crystal; system; functional; remark; log10 of the net rate per site in s⁻¹ at 150 °C, for this reaction in the absence of competing ones; log10 of the net rate per site in s⁻¹ at 250 °C, for this reaction in the absence of competing ones; log10 of the net rate per site in s⁻¹ at 350 °C, for this reaction in the absence of competing ones
bare W(110); "reaction LaCp3 → C15H14La* + H* (by C-H scission; LaCp3 = tris(cyclopentadienyl)lanthanum) at a full inhibitor layer of (dimethylamino)trimethylsilane (bound by SiMe3(NMe2) → SiC5H14N* + ½ H2; 2.0 per nm²), less one molecule per cell,, 1.48 nm² cell, gas at 10 Pa"; transition-state theory on rev-vdW-DF2//r2SCAN+rVV10; "not checked against measurements; a higher saddle may lie on the way; an unconfirmed saddle; with estimated vibrations"; 4.1; 4.1; 4.1
bare Ru(0001) surface; "reaction Hf(NMe2)4 → Hf(NMe2)3* + NMe2* (Hf(NMe2)4 = tetrakis(dimethylamido)hafnium) at a full inhibitor layer of 1,2-ethanedithiol (bound by ethanedithiol → C2H5S2* + ½ H2; 3.2 per nm²), less one molecule per cell,, 1.57 nm² periodic slab, gas held at 10 Pa"; transition-state theory on r2SCAN+rVV10; "not checked against measurements; an unconfirmed saddle; the inhibitors move aside, over an unknown barrier; the product can fall back, so it assumes a further step that takes 1 s; with estimated vibrations"; -13.2; -14.5; -15.4
amorphous HfO2 with 6.7 OH per 100 Å² of surface; "reaction O-H* + Hf(NMe2)4 → O-Hf(NMe2)3* + HNMe2 (Hf(NMe2)4 = tetrakis(dimethylamido)hafnium) at a full inhibitor layer of 1,2-ethanedithiol (bound by ethanedithiol + OH* → C2H5S2* + H2O; 3.3 per nm²), less one molecule per cell,, 1.19 nm² periodic slab, gas held at 10 Pa"; transition-state theory on HSE06-D3(BJ)//r2SCAN+rVV10; "not checked against measurements; from a constrained structure, not a true saddle; one patch of a glass that a learned potential made; with estimated vibrations"; 4.1; 4.1; 3.8
clean TiN(100); "reaction Mo(CO)6 → Mo(CO)5* + CO* at a full inhibitor layer of hexanethiol (bound by HexSH → C6H13S* + ½ H2; 5.6 per nm²), less one molecule per cell,, 1.78 nm² periodic slab, gas held at 10 Pa"; transition-state theory on rev-vdW-DF2//r2SCAN+rVV10; "not checked against measurements; from a constrained structure, not a true saddle; the final products' energy is unknown; with estimated vibrations"; -78.0; -63.5; -53.6
amorphous SiO2 dried to 1.4 free OH per nm², with strained Si atoms exposed; "reaction Ru(EtCp)2 → RuC14H17* + H* (Ru(EtCp)2 = bis(ethylcyclopentadienyl)ruthenium) at a full inhibitor layer of aniline (bound by aniline → C6H6N* + H*; 1.4 per nm²), 1.45 nm² periodic slab, gas held at 10 Pa"; transition-state theory on optB88-vdW//r2SCAN+rVV10; "not checked against measurements; one patch of a glass that a learned potential made; the product can fall back, so it assumes a further step that takes 1 s; the slab has a lower form; with estimated vibrations"; -18.9; -18.4; -18.0